HSE06 hybrid DFT run on polar orthorhombic (Pca21) ZrO2 with Sr on 9.38% of the cation sites and compensating vacancies on 4.69% of the O sites, stress-free, one quasi-random Zr29Sr3O61 cell (remark: not checked against measurements; the polar phase is strongly distorted) finished: lattice constant a = 5.287 Å, unit-cell edge b = 5.109 Å, lattice constant c = 5.166 Å
DFT-LDA run on rock-salt MgO with 1 Be for Mg in 16 formula units, (001) film at 0% biaxial strain, space group R3m, pseudocubic axes a ≤ b (remark: not checked against measurements) finished: a = 4.146 Å, cell parameter along the b axis = 4.146 Å, lattice parameter c = 4.146 Å, formula-unit volume = 17.82 Å^3, largest deviation of α, β or γ from 90° = 0.2 degrees
DFT-LDA run on perovskite PbTiO3, (001) film at -2% biaxial strain, space group P4mm, pseudocubic axes a ≤ b (remark: not checked against measurements) finished: a = 3.844 Å, cell parameter along the b axis = 3.844 Å, lattice parameter c = 4.086 Å, formula-unit volume = 60.39 Å^3, mean angle subtended at a shared anion by adjacent octahedral cations = 167.9 degrees
r²SCAN+rVV10 run on Pca2₁ ZrO₂ with 6.25% Sc on cation sites, compensated by vacancies on 1.56% of O sites, 0 GPa, Zr₃₀Sc₂O₆₃ quasirandom supercell, single configuration (remark: not checked against measurements) finished: lattice constant a = 5.260 Å, unit-cell edge b = 5.060 Å, lattice constant c = 5.094 Å
r²SCAN+rVV10 run on halite-type Al₀.₆₇Sc₀.₃₃N with yttrium replacing 2.08% of the host cations, 0 GPa, Al₃₁Sc₁₆YN₄₈ quasirandom supercell, single configuration (remark: not checked against measurements) finished: lattice constant a = 4.236 Å
r2SCAN meta-GGA run on Y-doped layered hexagonal GaN (50% of cation sites, layers held flat), 0 GPa, Ga₂₄Y₂₄N₄₈ quasirandom supercell, single configuration (remark: not checked against measurements) finished: lattice constant a = 3.670 Å, lattice constant c = 4.871 Å
DFT-LDA run on AlN (wurtzite), Mg content 8.33% and Ti content 8.33% of cation sites, (0001) film, equibiaxial strain -1%, one SQS realization, cell contents Al₄₀Mg₄Ti₄N₄₈ (remark: not checked against measurements) finished: lattice constant a = 3.100 Å, lattice constant c = 4.980 Å
r²SCAN+rVV10 run on halite-type Al₀.₇₅Sc₀.₂₅N with boron replacing 4.17% of the host cations, 0 GPa, Al₃₄Sc₁₂B₂N₄₈ quasirandom supercell, single configuration (remark: not checked against measurements) finished: lattice constant a = 4.176 Å
r²SCAN+rVV10 run on GaN (wurtzite), Sr content 8.33% and Zr content 8.33% of cation sites, 0 GPa, Ga₄₀Sr₄Zr₄N₄₈ quasirandom supercell, single configuration (remark: not checked against measurements) finished: lattice constant a = 3.281 Å, lattice constant c = 5.259 Å
DFT (PBEsol) run on layered hexagonal (held flat) GaN with Ca on 16.7% of the cation sites and Ge on 16.7% of the cation sites, stress-free, one quasi-random Ga32Ca8Ge8N48 cell (remark: not checked against measurements) finished: lattice constant a = 3.433 Å, lattice constant c = 4.619 Å
r²SCAN+rVV10 run on Pca2₁ HfO₂ with 3.12% Sr on cation sites, compensated by vacancies on 1.56% of O sites, (001) film, equibiaxial strain -3%, one SQS realization, cell contents Hf₃₁SrO₆₃ (remark: not checked against measurements) finished: lattice constant a = 5.086 Å, unit-cell edge b = 4.872 Å, lattice constant c = 5.172 Å
DFT (PBEsol) run on Pca2₁ Hf₀.₅Zr₀.₅O₂ with 6.25% Al on cation sites, compensated by vacancies on 1.56% of O sites, (111) film, equibiaxial strain 0%, one SQS realization, cell contents Hf₁₅Zr₁₅Al₂O₆₃ (remark: not checked against measurements) finished: lattice constant a = 5.233 Å, unit-cell edge b = 5.017 Å, lattice constant c = 5.036 Å
DFT-LDA run on aluminum-doped wurtzite Ga₀.₇₅Sc₀.₂₅N (16.7% of cation sites), 0 GPa, Ga₂₈Sc₁₂Al₈N₄₈ quasirandom supercell, single configuration finished: lattice constant a = 3.230 Å, lattice constant c = 5.106 Å
r2SCAN meta-GGA run on wurtzite ZnO with Ca on 8.33% of the cation sites, (0001) film at -3% biaxial strain, one quasi-random Zn44Ca4O48 cell (remark: not checked against measurements) finished: lattice constant a = 3.183 Å, lattice constant c = 5.398 Å
DFT-LDA run on polar orthorhombic ZrO₂ (space group 29) with a cation-site Ti fraction of 6.25%, (111) film, equibiaxial strain 0%, one SQS realization, cell contents Zr₃₀Ti₂O₆₄ (remark: not checked against measurements) finished: lattice constant a = 5.203 Å, unit-cell edge b = 4.992 Å, lattice constant c = 5.011 Å
r²SCAN+rVV10 run on rutile TiO₂ with 2 O replaced by N, plus 1 O vacancy, per 16 formula units, lowest in energy of the arrangements tried, relaxed to σij = 0, Cm space group, indexed on the ideal rutile cell with a ≤ b (remark: not checked against measurements) finished: a = 4.596 Å, cell parameter along the b axis = 4.596 Å, lattice parameter c = 2.968 Å, formula-unit volume = 31.34 Å^3, largest deviation of α, β or γ from 90° = 0.9 degrees